First-principles data

CoYSi in P4/nmm, #129 / HISS (remark: doubtful: it relaxed to a cell whose proportions differ from the given one's by over 8%) / minimum optical phonon frequency ω$_{min}$ at the Γ point (imaginary modes negative): 140.0 cm^-1
ScMoN3 in Cmcm / r²SCAN / minimum optical phonon frequency ω$_{min}$ at the Γ point (imaginary modes negative): 81.30 cm^-1 / average lattice thermal conductivity at 300 K: 10.13 W/m-K / direction-averaged lattice contribution to the thermal conductivity at 300 K with every element isotopically pure: 10.28 W/m-K
baddeleyite-type HfO$_2$, -2% biaxial strain in the (010) plane / GGA-PBEsol / minimum optical phonon frequency ω$_{min}$ at the Γ point (imaginary modes negative): 134.8 cm^-1 / average lattice thermal conductivity at 300 K: 15.77 W/m-K / direction-averaged lattice contribution to the thermal conductivity at 300 K with every element isotopically pure: 15.84 W/m-K; vs experiment: unstrained HfO2 (monoclinic, P21/c): thermal conductivity = 1.14 W/(m K)
CrTaC in P3m1, #156, +1.5% biaxial strain in the (11-20) plane / r²SCAN / minimum optical phonon frequency ω$_{min}$ at the Γ point (imaginary modes negative): 179.3 cm^-1